{"compound": "2×1 reconstruction of the clean Ge(001) surface", "system": "reaction SiH3Cl(g) → SiH2Cl* + H* (dissociative adsorption) at the two atoms of one dimer (bare Ge and bare Ge), in-plane supercell area 2.56 nm²", "method": "rev-vdW-DF2//r2SCAN+rVV10", "remark": "not checked against measurements", "pre-reaction adsorption energy, negative when bound [eV]": -0.29, "overall reaction energy, from the separated reactants to the product [eV]": -1.27}